DFT results

Calculations on the band of the O-H stretch of OH bonded to Hf and Si (one mode per cell) at the reacting site before the step Hf-O-H* + SiH3(NiPr2) → Hf-O-SiH3* + HNiPr2 (earlier: HfCl4 binds at O-H and loses Cl as HCl, then H2O replaces the grafted group's Cl with OH, releasing HCl (three times)) on alpha-cristobalite SiO2 (101) surface carrying 4.9 × 10¹⁴ single silanols/cm² (1.6 nm² surface cell) with GGA-PBEsol yield an average bond length for the stretching mode of 0.982 Å.
With r²SCAN+rVV10, we obtain for the band of the C-C stretch of CH3 bonded to C (mixed with the wag of CH2 bonded to C and Si; one mode per cell) at the reacting site after the step Si-H* + Si(nPr)(OMe)3 → Si-Si(nPr)(OMe)2* + MeOH on Si(100)-(2×1) with the dangling bond of each dimer atom saturated by H (1.2 nm² surface cell) (remark: the product may have lower forms) an average bond length for the stretching mode of 1.522 Å, a Cartesian force constant of the bonded pair projected onto the bond axis of 18.5 eV/Å² and a relative contribution of the named vibration to the band of 50 %.
With r²SCAN+rVV10, we obtain for the band of the O-C stretch of CH3 bonded to O (one mode per cell) at the reacting site after the step N-H* + Hf(MeCp)2Me(OMe) → N-Hf(MeCp)2(OMe)* + CH4 on β-Si3N4(0001) with 6.0 NH2/nm² and 6.0 NH/nm² (1.5 nm² surface cell) (remark: the product may have lower forms) an average bond length for the stretching mode of 1.397 Å, a Cartesian force constant of the bonded pair projected onto the bond axis of 22.6 eV/Å² and a relative contribution of the named vibration to the band of 71 %.
With rev-vdW-DF2, we obtain for the band of the Hf-F stretch of F bonded to three Hf (mixed with the skeletal bend at Hf bonded to five F and four O; skeletal bend at Hf bonded to four F and three O; 5 modes per cell) on fluorinated monoclinic HfO2(-111), with 18.3 F per nm² (1.3 nm² cell) an average bond length for the stretching mode of 2.211 Å.